Calculated properties

rVV10 predicts that GaTeCl (#11) has a lowest optical phonon at the zone centre (negative if imaginary) of 50.49 cm⁻¹.